With ωB97M-V//ωB97X-D3(BJ), we obtain for the gas-phase ion-pair formation e⁻ + BMe2(NiPr2) → BMe2⁻ + NiPr2⁺ (rearranged) + e⁻ (remark: not checked against measurements) a thermochemical threshold energy at 0 K of 9.70 eV.
With PBE0-D3(BJ)//ωB97X-D3(BJ), we obtain for the gas-phase dissociative electron attachment e⁻ + Ge(hmds)(OH) → Ge(hmds)⁻ + OH (hmds: bis(trimethylsilyl)amido) (remark: not checked against measurements) a thermochemical threshold energy at 0 K of 3.35 eV.
Calculations on the gas-phase dissociative electron attachment e⁻ + GaMe3(py) → GaMe2(py) + CH3⁻ (py: pyridine) with r2SCAN-D4//ωB97X-D3(BJ) (remark: not checked against measurements) yield a thermochemical threshold energy at 0 K of 2.86 eV.
Calculations on the gas-phase dissociative ionization e⁻ + AlMe2(NC4H8) → AlMe2⁺ + NC4H8 + 2 e⁻ (ligand: pyrrolidino) with r2SCAN-D4//ωB97X-D3(BJ) (remark: not checked against measurements) yield a thermochemical threshold energy at 0 K of 9.98 eV.
With B2GP-PLYP-D3(BJ)//ωB97X-D3(BJ), we obtain for the gas-phase dissociative electron attachment e⁻ + Sc(OH)(OEt)2 → Sc(OEt)2 + OH⁻ (remark: not checked against measurements) a thermochemical threshold energy at 0 K of 3.67 eV.
Calculations on the gas-phase ion-pair formation e⁻ + TaCl4(Me-amd) → TaCl3(Me-amd)⁺ + Cl⁻ + e⁻ (Me-amd: N,N'-dimethylacetamidinato) with PBE0-D3(BJ)//ωB97X-D3(BJ) (remark: not checked against measurements) yield a thermochemical threshold energy at 0 K of 6.27 eV.
With B2GP-PLYP-D3(BJ)//ωB97X-D3(BJ), we obtain for the gas-phase dissociative ionization e⁻ + ScCl2(NEt2) → ScCl2⁺ + NEt2 + 2 e⁻ (remark: not checked against measurements) a thermochemical threshold energy at 0 K of 11.16 eV.
With r2SCAN-D4//ωB97X-D3(BJ), we obtain for the gas-phase dissociative electron attachment e⁻ + SeMe(NiPr2) → Se(NiPr2)⁻ + CH3 (remark: not checked against measurements) a thermochemical threshold energy at 0 K of 0.66 eV.
Calculations on the gas-phase dissociative electron attachment e⁻ + CoCp(NCMe) → Co(NCMe) + Cp⁻ (NCMe: acetonitrile) with ωB97M-V//ωB97X-D3(BJ) (remark: not checked against measurements; a ground state's spin is unsure; spin-contaminated) yield a thermochemical threshold energy at 0 K of 1.98 eV.
With ωB97M-V//ωB97X-D3(BJ), we obtain for e + Cr(CO)₄(PF₃) → CO + Cr(CO)₃(PF₃)+ + 2e (dissociative ionization, gas phase) (remark: not checked against measurements; far from the other functionals; a ground state's spin is unsure) a thermochemical threshold energy at 0 K of 7.91 eV.
Calculations on the gas-phase ion-pair formation e⁻ + CoF(CO)3 → Co(CO)3⁺ + F⁻ + e⁻ with CCSD(T)//ωB97X-D3(BJ) (remark: not checked against measurements; some of this molecule's thresholds have a large triples correction; a ground state's spin is unsure) yield a thermochemical threshold energy at 0 K of 8.23 eV.
Calculations on the gas-phase dissociative ionization e⁻ + V(NtBu)Cl3 → V(NtBu)Cl2⁺ + Cl + 2 e⁻ with ωB97M-V//ωB97X-D3(BJ) (remark: not checked against measurements) yield a thermochemical threshold energy at 0 K of 11.98 eV.
Calculations on the gas-phase dissociative electron attachment e⁻ + Mo(NCMe)2 → Mo(NCMe)⁻ + MeCN (NCMe: acetonitrile) with ωB97M-V//ωB97X-D3(BJ) (remark: not checked against measurements; a ground state's spin is unsure) yield a thermochemical threshold energy at 0 K of 1.08 eV.
Calculations on the gas-phase dissociative ionization e⁻ + NbCl4(SMe) → NbCl4 + SMe⁺ (rearranged) + 2 e⁻ with r2SCAN-D4//ωB97X-D3(BJ) (remark: not checked against measurements) yield a thermochemical threshold energy at 0 K of 10.19 eV.
With ωB97M-V//ωB97X-D3(BJ), we obtain for the gas-phase dissociative electron attachment e⁻ + SeCl(NHtBu) → Se(NHtBu)⁻ + Cl (remark: not checked against measurements) a thermochemical threshold energy at 0 K of 1.18 eV.
Calculations on the gas-phase dissociative electron attachment e⁻ + NbF5(NCMe) → NbF4(NCMe)⁻ (rearranged) + F (NCMe: acetonitrile) with ωB97M-V//ωB97X-D3(BJ) (remark: not checked against measurements) yield a thermochemical threshold energy at 0 K of 3.12 eV.
Calculations on the gas-phase dissociative electron attachment e⁻ + Sn(OH)(iPr-amd) → Sn(iPr-amd)⁻ + OH (iPr-amd: N,N'-diisopropylacetamidinato) with ωB97M-V//ωB97X-D3(BJ) (remark: not checked against measurements) yield a thermochemical threshold energy at 0 K of 3.81 eV.
Calculations on the gas-phase ion-pair formation e⁻ + Hf(SiH3)(NMe2)3 → Hf(NMe2)3⁺ + SiH3⁻ + e⁻ with r2SCAN-D4//ωB97X-D3(BJ) (remark: not checked against measurements) yield a thermochemical threshold energy at 0 K of 6.92 eV.
With B2GP-PLYP-D3(BJ)//ωB97X-D3(BJ), we obtain for the gas-phase dissociative ionization e⁻ + ScCl2(OSiMe3) → ScCl(OSiMe3) + Cl⁺ + 2 e⁻ (remark: not checked against measurements) a thermochemical threshold energy at 0 K of 18.17 eV.
Calculations on the gas-phase dissociative electron attachment e⁻ + SbMe2(NiPr2) → SbMe(NiPr2) + CH3⁻ with B2GP-PLYP-D3(BJ)//ωB97X-D3(BJ) (remark: not checked against measurements) yield a thermochemical threshold energy at 0 K of 2.44 eV.
With ωB97M-V//ωB97X-D3(BJ), we obtain for the gas-phase dissociative ionization e⁻ + As(NH2)(OtBu)2 → As(OtBu)2 + NH2⁺ + 2 e⁻ (remark: not checked against measurements) a thermochemical threshold energy at 0 K of 14.20 eV.
With PBE0-D3(BJ)//ωB97X-D3(BJ), we obtain for the gas-phase dissociative ionization e⁻ + BMe2(tBu) → BMe(tBu)⁺ + CH3 + 2 e⁻ (remark: not checked against measurements) a thermochemical threshold energy at 0 K of 10.07 eV.
Calculations on the gas-phase ion-pair formation e⁻ + Ge(hmds)2 → Ge(hmds)⁺ + hmds⁻ + e⁻ (hmds: bis(trimethylsilyl)amido) with B2GP-PLYP-D3(BJ)//ωB97X-D3(BJ) (remark: not checked against measurements) yield a thermochemical threshold energy at 0 K of 6.73 eV.
With CCSD(T)//ωB97X-D3(BJ), we obtain for the gas-phase dissociative ionization e⁻ + Zr(OEt)2 → Zr(OEt) + OEt⁺ (rearranged) + 2 e⁻ (remark: not checked against measurements; a ground state's spin is unsure) a thermochemical threshold energy at 0 K of 11.25 eV.